First-principles data

With r2SCAN+D3(BJ), we obtain for Pd5Se(0 1 0) [C2/m, No. 12] (thickness t = 8.7 Å) a work function of 4.97 eV.
With DFT-r2SCAN, we obtain for Ni2CoSe4(0 1 0) [C2/m, No. 12] (thickness t = 9.0 Å) a work function of 5.13 eV.
Calculations on NiCo2(0 0 1) [I41/amd, No. 141] (thickness t = 20.7 Å) with BEEF-vdW yield a work function of 4.85 eV.
Calculations on ZnSc3N(1 1 0) [Cmcm, No. 63] (thickness t = 9.4 Å) with DFT-PBEsol yield a work function of 2.98 eV.